Relaxed structures from a DFT study of O on P's site at the In core of the perfect 60° dislocation in InP (F-43m)

They can include metastable forms and reference structures, such as a clean host or a free molecule. Learned potentials proposed many of the starting structures, and made any amorphous part.

The defect in the dipole's cell (In288OP287, net moment 1 μB), relaxed in r2SCAN:
576
Lattice="19.6787 -20.5315 -0.9592 23.5939 20.5315 0.4259 0 0 16.707" pbc="T T T"
P 23.937 -3.851 -0.063
In 19.055 -2.978 -0.067
In 26.347 -2.99 -0.059
P 16.713 -3.885 0.04
P 21.714 -7.259 0.125
P 29.094 -7.182 0.135
In 24.12 -6.41 0.091
P 31.586 -3.556 0.078
P 21.501 -17.536 0.214
In 23.962 -16.658 0.206
P 24.133 -14.09 0.225
In 26.58 -13.255 0.23
P 26.643 -10.667 0.192
In 21.776 -9.818 0.201
In 29.078 -9.797 0.216
In 16.906 -6.425 0.209
In 31.519 -6.212 0.188
P 11.42 -0.626 0.236
In 16.782 -16.684 0.274
P 16.94 -14.131 0.342
In 19.337 -13.244 0.265
P 19.376 -10.688 0.263
In 14.61 -9.86 0.401
P 14.548 -7.328 0.411
In 34.213 -2.899 0.389
P 12.226 -10.733 0.538
In 12.064 -3.078 0.456
In 9.829 -6.607 0.646
P 42.127 -0.468 0.586
In 37.478 0.42 0.61
P 35.024 -0.434 0.663
P 7.412 -7.318 0.772
P 9.804 -4.121 0.804
P 37.974 2.949 0.783
In 5.354 -2.93 0.934
In 35.824 7.278 0.894
In 33.258 4.07 0.979
P 33.38 6.569 1.007
P 6.034 -0.445 1.142
In 1.308 0.462 1.108
In 31.017 10.701 1.116
In 8.569 0.387 1.165
In 31.447 1.156 1.194
P 9.21 2.901 1.195
O 31.077 3.48 1.2
In 28.651 7.389 1.207
P 28.617 9.903 1.226
In 11.797 3.607 1.279
P 11.774 6.254 1.256
P 26.317 6.423 1.318
In 14.191 7.207 1.321
P 14.21 9.824 1.255
P 21.49 9.81 1.344
In 16.647 10.669 1.324
In 23.887 10.691 1.314
P 23.952 13.247 1.347
P 16.726 13.253 1.323
In 26.346 14.149 1.303
P 16.866 2.954 1.445
In 26.45 3.875 1.38
P 19.121 6.386 1.385
In 21.524 7.248 1.376
In 19.172 14.089 1.365
P 19.397 16.653 1.429
P 26.543 16.698 1.396
In 21.856 17.542 1.438
P 14.926 -0.555 1.466
P 24.116 2.956 1.484
In 19.275 3.821 1.477
In 17.268 0.403 1.631
P 22.163 -0.465 1.726
P 29.403 -0.291 1.712
In 24.527 0.421 1.723
P 20.286 -3.851 2.041
In 22.668 -2.99 2
P 27.716 -3.751 2.06
In 15.505 -3.004 2.11
In 30.153 -2.79 2.088
P 25.392 -7.226 2.189
In 20.49 -6.402 2.206
In 27.815 -6.342 2.203
In 20.337 -16.662 2.307
P 20.517 -14.103 2.347
In 22.936 -13.229 2.314
P 22.996 -10.661 2.29
P 30.278 -10.723 2.316
In 25.419 -9.805 2.272
P 18.111 -7.277 2.297
P 32.731 -7.16 2.297
P 17.912 -17.573 2.352
In 15.792 -13.235 2.436
In 18.186 -9.824 2.354
In 35.203 -6.388 2.448
P 15.802 -10.698 2.476
In 13.367 -6.475 2.512
P 13.225 -3.956 2.522
P 35.384 -3.81 2.498
In 11.056 -9.9 2.645
In 37.899 -3 2.561
In 33.84 0.734 2.648
P 11.019 -7.395 2.715
P 38.547 -0.491 2.702
In 41 0.427 2.683
In 36.871 3.932 2.85
In 6.286 -6.434 2.88
In 8.775 -3.17 2.921
P 6.372 -3.901 3.004
P 34.456 3.191 2.996
P 36.994 6.453 2.965
In 30.012 4.03 3.083
In 32.257 7.409 3.129
P 2.44 -0.431 3.192
In 4.91 0.464 3.226
P 29.891 6.536 3.237
P 32.221 9.912 3.189
P 9.524 -0.729 3.285
P 5.47 2.994 3.252
In 7.984 3.797 3.279
P 8.102 6.383 3.282
In 10.569 7.187 3.331
In 13.005 10.746 3.328
In 27.443 10.735 3.331
In 13.561 0.258 3.431
P 13.142 2.841 3.39
P 27.722 3.026 3.427
P 15.456 6.368 3.426
In 25.117 7.281 3.407
P 17.865 9.807 3.419
P 25.07 9.83 3.398
In 20.286 10.662 3.435
P 27.482 13.269 3.383
In 22.782 14.108 3.445
In 15.561 3.78 3.502
P 22.74 6.394 3.469
In 17.88 7.23 3.465
P 20.365 13.228 3.451
P 23.008 16.665 3.518
In 25.429 17.585 3.497
P 20.528 2.966 3.587
In 22.907 3.84 3.56
In 28.119 0.511 3.744
P 18.546 -0.458 3.763
P 25.79 -0.449 3.833
In 20.918 0.422 3.779
P 23.948 -3.838 4.111
In 19.057 -2.975 4.11
In 26.359 -2.97 4.112
P 16.715 -3.88 4.217
P 31.573 -3.554 4.246
P 21.718 -7.253 4.3
P 29.093 -7.181 4.307
In 24.125 -6.4 4.264
P 21.5 -17.536 4.389
In 16.755 -16.686 4.435
In 23.961 -16.658 4.381
P 24.132 -14.09 4.401
In 26.58 -13.255 4.405
In 19.332 -13.244 4.439
P 19.376 -10.687 4.438
P 26.643 -10.667 4.367
In 21.777 -9.815 4.376
In 29.078 -9.797 4.389
In 16.912 -6.417 4.386
In 31.517 -6.211 4.355
P 11.421 -0.629 4.414
P 16.933 -14.131 4.513
In 14.626 -9.843 4.579
P 14.555 -7.315 4.588
In 12.065 -3.081 4.633
In 34.18 -2.856 4.559
P 12.246 -10.704 4.718
P 34.842 -0.337 4.747
In 37.361 0.444 4.745
In 9.829 -6.612 4.823
P 42.131 -0.472 4.758
P 7.412 -7.325 4.95
P 37.932 2.961 4.924
P 9.805 -4.125 4.98
In 5.354 -2.931 5.112
In 35.856 7.313 5.076
P 31.099 3.18 5.221
In 33.442 4.083 5.153
P 33.439 6.588 5.194
P 6.035 -0.445 5.319
In 8.569 0.387 5.342
In 1.31 0.461 5.284
In 31.017 10.694 5.298
P 9.21 2.901 5.372
P 11.775 6.255 5.432
In 28.678 7.326 5.358
P 14.21 9.825 5.431
P 28.631 9.855 5.388
In 11.798 3.607 5.456
In 26.501 3.879 5.527
P 26.324 6.42 5.487
In 14.191 7.208 5.498
P 21.491 9.809 5.524
In 16.648 10.67 5.501
In 23.888 10.688 5.495
P 23.953 13.245 5.527
P 16.728 13.254 5.497
In 19.175 14.089 5.542
In 26.346 14.149 5.487
P 14.926 -0.554 5.645
P 16.867 2.955 5.624
P 24.151 2.965 5.644
P 19.123 6.386 5.564
In 21.527 7.247 5.557
P 19.399 16.651 5.604
P 26.543 16.698 5.576
In 21.857 17.539 5.613
In 19.276 3.821 5.658
In 17.268 0.403 5.81
P 22.175 -0.46 5.897
P 29.316 -0.428 5.882
In 24.54 0.427 5.883
P 20.291 -3.847 6.217
P 27.684 -3.803 6.239
In 22.674 -2.987 6.175
In 31.403 0.86 6.204
In 15.505 -3.003 6.287
In 30.127 -2.898 6.282
In 25.411 -9.819 6.448
P 25.376 -7.244 6.365
In 20.493 -6.398 6.382
In 27.799 -6.38 6.38
P 17.895 -17.569 6.515
In 20.324 -16.663 6.476
P 20.511 -14.105 6.521
In 22.931 -13.234 6.489
P 22.988 -10.668 6.466
P 30.278 -10.721 6.49
In 18.191 -9.821 6.532
P 18.115 -7.274 6.473
P 32.73 -7.156 6.468
In 15.801 -13.234 6.616
In 35.2 -6.375 6.612
P 35.383 -3.79 6.647
P 15.808 -10.696 6.654
In 13.366 -6.475 6.691
P 13.225 -3.956 6.7
In 37.9 -2.985 6.729
In 11.053 -9.902 6.824
P 38.509 -0.467 6.82
In 40.976 0.432 6.831
P 11.018 -7.396 6.894
In 34.028 0.682 6.986
In 6.286 -6.44 7.058
In 8.775 -3.173 7.097
In 36.93 3.923 7.053
P 37.008 6.449 7.147
P 6.373 -3.906 7.18
P 34.54 3.163 7.21
In 32.263 7.385 7.302
P 2.44 -0.432 7.368
In 4.91 0.464 7.402
P 5.467 2.995 7.428
In 29.93 4.043 7.358
P 29.878 6.55 7.443
P 32.222 9.895 7.367
P 9.523 -0.731 7.461
In 7.982 3.797 7.455
P 8.101 6.383 7.458
In 10.568 7.188 7.506
In 13.005 10.749 7.502
In 27.459 10.706 7.497
In 13.56 0.258 7.608
P 13.144 2.842 7.568
P 27.662 3.002 7.639
P 15.458 6.369 7.603
P 22.751 6.389 7.645
In 17.882 7.23 7.643
In 25.13 7.271 7.588
P 17.867 9.807 7.595
P 25.078 9.821 7.574
In 20.287 10.661 7.614
P 20.366 13.228 7.628
P 27.488 13.247 7.555
In 22.782 14.107 7.624
In 15.564 3.781 7.682
In 22.931 3.835 7.73
P 23.007 16.665 7.695
In 25.429 17.584 7.676
P 20.545 2.967 7.76
P 18.553 -0.455 7.94
In 28.079 0.485 7.938
P 25.762 -0.478 8.009
In 20.929 0.422 7.954
P 23.938 -3.85 8.29
In 19.059 -2.973 8.285
In 26.351 -2.996 8.294
In 24.12 -6.41 8.443
P 16.717 -3.879 8.393
P 31.579 -3.573 8.434
P 26.64 -10.672 8.544
P 21.714 -7.257 8.477
P 29.091 -7.192 8.486
In 31.519 -6.229 8.537
P 21.487 -17.533 8.562
In 16.788 -16.682 8.626
In 23.953 -16.659 8.556
P 24.128 -14.092 8.577
In 26.577 -13.26 8.582
In 19.339 -13.243 8.618
P 19.378 -10.686 8.616
In 21.777 -9.818 8.554
In 29.077 -9.806 8.567
In 16.912 -6.417 8.562
P 11.421 -0.628 8.591
P 16.943 -14.128 8.694
In 34.205 -2.898 8.742
In 14.626 -9.845 8.755
P 14.555 -7.316 8.765
In 12.064 -3.08 8.81
P 12.247 -10.709 8.895
P 42.114 -0.46 8.915
In 9.828 -6.612 9
P 35.011 -0.422 9.011
In 37.471 0.434 8.95
P 7.413 -7.33 9.127
P 37.982 2.957 9.13
P 9.804 -4.125 9.158
In 5.354 -2.932 9.287
In 33.432 4.067 9.325
In 35.858 7.307 9.252
P 33.442 6.573 9.371
P 6.034 -0.447 9.495
In 8.568 0.386 9.518
In 1.299 0.465 9.451
P 9.21 2.9 9.547
P 31.073 3.201 9.479
In 31.02 10.687 9.473
In 11.796 3.607 9.632
P 11.774 6.255 9.608
In 28.677 7.33 9.559
P 14.209 9.826 9.605
P 28.63 9.857 9.578
In 26.482 3.866 9.74
P 19.129 6.385 9.74
P 26.327 6.41 9.674
In 14.19 7.209 9.673
In 21.536 7.242 9.734
P 21.496 9.805 9.7
In 16.645 10.675 9.672
In 23.895 10.682 9.671
P 23.956 13.239 9.703
P 16.723 13.261 9.664
In 19.17 14.096 9.714
In 26.351 14.136 9.658
P 26.545 16.689 9.75
P 14.927 -0.553 9.82
P 16.879 2.958 9.801
P 24.137 2.954 9.839
In 19.293 3.82 9.836
P 19.395 16.661 9.774
In 21.854 17.547 9.787
In 17.269 0.404 9.984
P 22.175 -0.464 10.078
P 29.321 -0.433 10.063
In 24.544 0.418 10.072
In 31.431 0.835 10.315
P 20.287 -3.85 10.394
P 27.682 -3.811 10.419
In 22.67 -2.992 10.353
P 25.374 -7.248 10.544
In 15.506 -3.003 10.463
In 30.124 -2.904 10.461
P 22.987 -10.669 10.644
In 25.41 -9.822 10.626
In 20.491 -6.401 10.56
In 27.797 -6.387 10.559
P 17.906 -17.568 10.714
In 20.332 -16.662 10.663
P 20.513 -14.104 10.702
In 22.932 -13.235 10.668
P 30.276 -10.727 10.669
In 18.19 -9.823 10.709
P 18.112 -7.276 10.65
P 32.73 -7.168 10.651
In 15.801 -13.236 10.794
P 15.807 -10.698 10.831
In 35.202 -6.397 10.795
P 35.391 -3.819 10.838
In 13.366 -6.476 10.867
P 13.226 -3.956 10.876
In 37.906 -2.997 10.912
In 11.053 -9.904 10.999
P 38.569 -0.489 11.03
In 41.016 0.431 11.024
P 11.018 -7.398 11.07
In 34.038 0.666 11.137
In 6.285 -6.437 11.231
In 36.925 3.918 11.235
In 8.774 -3.172 11.274
P 37.008 6.445 11.324
P 6.372 -3.904 11.357
P 34.536 3.151 11.389
P 2.433 -0.429 11.536
In 32.264 7.375 11.478
P 32.223 9.887 11.544
P 9.523 -0.73 11.638
In 4.905 0.464 11.575
P 5.465 2.994 11.601
In 7.981 3.796 11.63
P 8.099 6.381 11.634
P 29.884 6.534 11.643
P 13.143 2.842 11.742
In 29.948 4.02 11.653
In 10.567 7.184 11.683
In 13.004 10.74 11.68
In 27.458 10.706 11.683
P 27.487 13.247 11.736
In 13.561 0.258 11.784
P 27.671 2.992 11.846
P 15.456 6.369 11.778
P 22.754 6.387 11.828
In 17.881 7.232 11.815
In 25.135 7.264 11.772
P 17.864 9.809 11.767
P 25.079 9.816 11.755
In 20.285 10.664 11.784
P 20.363 13.231 11.799
In 22.78 14.111 11.794
In 25.428 17.586 11.845
P 20.555 2.969 11.947
In 15.563 3.781 11.853
In 22.947 3.833 11.931
P 23.006 16.668 11.866
P 18.548 -0.457 12.114
In 20.921 0.422 12.127
In 28.116 0.479 12.144
P 25.784 -0.474 12.191
P 23.938 -3.85 12.467
In 19.058 -2.974 12.463
In 26.35 -2.995 12.475
In 24.119 -6.411 12.621
P 16.716 -3.88 12.57
P 31.575 -3.581 12.61
P 21.502 -17.536 12.742
In 23.962 -16.66 12.734
P 26.641 -10.674 12.721
In 21.775 -9.819 12.732
In 29.077 -9.808 12.745
P 21.712 -7.259 12.655
P 29.09 -7.195 12.665
In 16.911 -6.418 12.739
In 31.517 -6.233 12.716
In 16.768 -16.684 12.816
P 24.131 -14.092 12.755
In 26.579 -13.26 12.759
In 19.335 -13.245 12.797
P 19.374 -10.689 12.795
P 11.421 -0.628 12.767
P 16.937 -14.131 12.875
In 14.626 -9.846 12.931
P 14.555 -7.317 12.942
In 34.195 -2.917 12.92
In 12.064 -3.08 12.986
P 12.246 -10.71 13.07
P 42.136 -0.469 13.107
In 37.487 0.434 13.127
In 9.828 -6.612 13.175
P 35.024 -0.445 13.156
P 7.411 -7.323 13.301
P 9.804 -4.124 13.334
P 37.95 2.962 13.33
In 35.854 7.306 13.426
In 5.352 -2.93 13.463
In 33.436 4.053 13.506
P 33.442 6.565 13.549
In 1.314 0.462 13.634
In 31.015 10.695 13.639
P 6.03 -0.443 13.67
In 8.565 0.387 13.694
P 9.208 2.901 13.724
In 28.681 7.317 13.749
P 31.091 3.197 13.793
In 11.796 3.607 13.808
P 11.773 6.254 13.785
P 14.209 9.824 13.785
P 28.632 9.849 13.763
In 23.887 10.689 13.842
P 16.727 13.25 13.847
In 26.345 14.15 13.829
P 19.123 6.387 13.914
P 26.332 6.402 13.863
In 14.19 7.207 13.85
In 21.528 7.247 13.906
P 21.489 9.81 13.873
In 16.647 10.667 13.851
P 23.951 13.246 13.876
In 19.173 14.089 13.892
P 26.541 16.699 13.924
P 14.926 -0.555 13.997
P 16.868 2.955 13.974
P 24.183 2.966 14.038
In 19.277 3.821 14.005
In 26.55 3.861 13.972
P 19.401 16.652 13.955
In 21.859 17.542 13.964
P 22.166 -0.464 14.248
In 17.269 0.403 14.161
In 24.53 0.422 14.233
P 29.344 -0.419 14.267
In 22.67 -2.99 14.53
P 20.287 -3.851 14.572
P 27.686 -3.805 14.596
In 15.505 -3.003 14.64
In 30.128 -2.884 14.635
P 25.375 -7.246 14.721
In 20.489 -6.402 14.737
In 27.798 -6.38 14.736
In 20.339 -16.664 14.837
In 22.934 -13.235 14.844
P 22.989 -10.669 14.821
P 30.277 -10.724 14.848
In 25.412 -9.82 14.802
P 18.11 -7.279 14.828
P 32.73 -7.163 14.832
In 31.39 0.888 14.839
P 17.915 -17.573 14.885
P 20.516 -14.105 14.878
In 18.185 -9.827 14.887
In 15.791 -13.242 14.974
P 15.801 -10.704 15.009
In 13.367 -6.474 15.044
In 35.204 -6.398 14.974
P 35.395 -3.821 15.016
P 13.225 -3.955 15.053
In 37.909 -2.998 15.088
In 11.056 -9.898 15.173
P 11.019 -7.393 15.247
P 38.567 -0.491 15.214
In 41.016 0.427 15.204
In 34.115 0.628 15.289
In 6.285 -6.434 15.407
In 36.877 3.913 15.444
P 6.372 -3.901 15.532
In 8.774 -3.17 15.45
P 36.993 6.438 15.503
P 34.466 3.141 15.612
In 32.253 7.414 15.63
P 2.438 -0.43 15.722
P 32.221 9.915 15.715
P 9.522 -0.728 15.814
In 4.909 0.464 15.756
P 5.469 2.995 15.782
In 7.984 3.797 15.809
P 8.101 6.383 15.813
In 27.446 10.729 15.845
P 13.142 2.842 15.919
P 29.888 6.551 15.856
In 10.568 7.186 15.862
In 25.12 7.279 15.94
P 17.864 9.807 15.948
P 25.071 9.828 15.926
In 13.005 10.744 15.86
P 27.482 13.265 15.906
In 13.561 0.259 15.96
In 15.561 3.781 16.031
In 30.043 4.046 15.981
P 15.455 6.368 15.955
P 22.743 6.392 15.999
In 17.879 7.231 15.993
In 20.285 10.663 15.963
P 20.364 13.229 15.98
In 22.78 14.11 15.973
P 23.006 16.667 16.048
In 25.428 17.587 16.025
P 20.531 2.964 16.113
P 27.764 2.983 16.09
In 22.912 3.836 16.085
P 18.548 -0.46 16.292
In 20.922 0.42 16.305
In 28.057 0.422 16.319
P 25.724 -0.481 16.362
